Calculations on a near-interface oxygen vacancy in the Al2O3/In-terminated InP(001) stack (0.7 Å into the amorphous Al2O3 from interface 2, the lower cation-terminated (001) face of InP against Al2O3, at a site bonded to 2 Al + 1 In) with r²SCAN (remark: one site in one model; one charge is only metastable; a lower structure may be missing; the same calculation in HSE06 missed its lab check) yield a (+2/+1) charge transition level above the VBM of InP of -0.07 eV and a (+2/0) charge transition level above the VBM of InP of -0.13 eV.